tetragonal BaCrPdAs₂ (#119)
functional: r2SCAN
EFG tensor eigenvalue V_zz for Ba: -4.57 ×10²¹ V/m²
η_Q(Ba): 0.00
magnitude of C_Q(Ba): 26.1 MHz
frequency of the uppermost Ba NQR line: 13.0 MHz
EFG tensor eigenvalue V_zz for Cr: 0.81 ×10²¹ V/m²
η_Q(Cr): 0.00

Au3Sb (Pnma)
functional: r2SCAN
cell volume per atom: 21 Å³/atom

tetragonal Sr₂Au₄SnSi₃ (#115)
functional: r2SCAN
unscreened plasma frequency: 5.29 eV
Fermi-surface rms average of v_F: 8.24 ×10⁵ m/s
resistivity–mean free path product (ρλ): 15.0 ×10⁻¹⁶ Ω m²
smallest intraband plasma frequency: 4.75 eV
maximum plasma energy ħω_p: 5.54 eV
ρ_0λ along the best axis: 13.5 ×10⁻¹⁶ Ω m²

tetragonal Pd₂PtSn (#123)
functional: r2SCAN
5p-projected electron count per Sn site in the occupied bands: 2.4
Sn 5p-band center vs. E_F (occupied states): -4.64 eV

rhombohedral LaY₃Ni₈ (#160)
functional: r2SCAN
electronic density of states at the Fermi level N(E_F): 0.37 per eV per atom

triclinic BaSrPbMn₂Al₉O₂₀ (#1)
functional: r2SCAN+U
E above hull: 3 meV atom⁻¹
crystal density: 4.40 g/cm^3
formation energy with SOC: -3.050 eV atom⁻¹

CaLa2Co9 (R-3m)
functional: r2SCAN
NN Co–Co separation: 2.34 Å
first-neighbor distance r(Ca–Co): 2.97 Å
first-neighbor distance r(La–Co): 3.02 Å

trigonal CsHgTaCl₆ (#149)
functional: r2SCAN with spin–orbit coupling
r2SCAN band gap with spin-orbit coupling: 1.69 eV

tetragonal ZrVCu₂Ge₄ (#99)
functional: r2SCAN
theoretical band-gap energy: 0.0 eV

C4H18Cl3GdN6O8 (C2/c)
functional: r2SCAN+rVV10
N_V (300 K): 1.4e+21 cm⁻³
energy offset ΔE to the next same-spin valence band: 0.00 eV
absolute VBM↑–VBM↓ separation: 0.00 eV

MgPd4Sn (C2/m)
functional: r2SCAN
CIE 1976 lightness: 79
color coordinate a*: 1
CIE b*: 10
C* (CIELAB color): 10

tetragonal MgHfRh₂ (#123)
functional: r2SCAN
average partial charge on magnesium by Bader partitioning: 1.58 e
average partial charge on hafnium by Bader partitioning: 1.67 e
average partial charge on rhodium by Bader partitioning: -1.62 e